1. CoRuGa2 (Fm-3m, No. 225): r²SCAN modulus of elasticity in shear 96 GPa, Young's modulus 246 GPa
2. Sn3WO6 (C2/c, No. 15): GGA-PBEsol modulus of elasticity in shear 15 GPa, Young's modulus 38 GPa
3. BeAl2SiO6 (Cmce, No. 64): r²SCAN modulus of elasticity in shear 150 GPa, Young's modulus 366 GPa
4. Ho3Ni6Ge2 (Im-3m, No. 229): r²SCAN modulus of elasticity in shear 72 GPa, Young's modulus 181 GPa
5. NbSeS (Pnma): r²SCAN+rVV10 modulus of elasticity in shear 28 GPa, Young's modulus 70 GPa
6. Ca2BCN (Cmcm, No. 63): r²SCAN modulus of elasticity in shear 35 GPa, Young's modulus 94 GPa
7. Ba2La2GeS3 (Pmma, No. 51): GGA-PBEsol modulus of elasticity in shear 31 GPa, Young's modulus 79 GPa
8. TlAlW2O8 (P-3m1): r²SCAN+rVV10 modulus of elasticity in shear 31 GPa, Young's modulus 78 GPa
9. V6Rh28Cd7Zn18Si (Cm): r²SCAN modulus of elasticity in shear 59 GPa, Young's modulus 157 GPa
10. MnFeSi2Te2 (C2/m, No. 12): r²SCAN modulus of elasticity in shear 49 GPa, Young's modulus 123 GPa
11. Sn3GeO8 (Cmmm): r²SCAN modulus of elasticity in shear 107 GPa, Young's modulus 277 GPa
12. Cu2CdO4 (P2/c): r²SCAN modulus of elasticity in shear 26 GPa, Young's modulus 71 GPa
13. BaTbPt4 (F-43m): r²SCAN modulus of elasticity in shear 46 GPa, Young's modulus 126 GPa
14. K2Ba2Te3 (P213, No. 198): r²SCAN+rVV10 modulus of elasticity in shear 16 GPa, Young's modulus 40 GPa
15. B3ON2F (Pnma, No. 62): r²SCAN+D4 modulus of elasticity in shear 35 GPa, Young's modulus 87 GPa
16. DyGaO3 (Ia-3, No. 206): r²SCAN modulus of elasticity in shear 78 GPa, Young's modulus 202 GPa